rearranged form of amorphous HfO2 with F, then modified (added HF: 1.7 per nm²), recoil ejection of H2O from the surface, H2O launched as a whole along the outward normal, its O having 1 bond to surface Hf and lying 0.58 Å below the outermost atom, 1.19 nm² surface cell, T = 0 K
functional: r2SCAN molecular dynamics
remark: not checked against measurements; may be off, as the trajectory didn't conserve energy well; a learned potential made the glass
estimated outward kinetic energy Ek retained by H2O after ejection by a recoil of 1.717 eV: 0.07 eV

α-cristobalite SiO2(101) with 4.9 single silanols per nm², then modified (added HCl: 1.2 per nm²), recoil ejection of H2O from the surface, kick along the outward normal to the group H2O as a whole, which has 1 O-Si bond to the surface and whose O lies 1.40 Å below the highest atom, 1.63 nm² cell at 0 K
functional: r2SCAN molecular dynamics
remark: not checked against measurements; may be off, as the trajectory didn't conserve energy well
estimated outward kinetic energy Ek retained by H2O after ejection by a recoil of 7.274 eV: 0.17 eV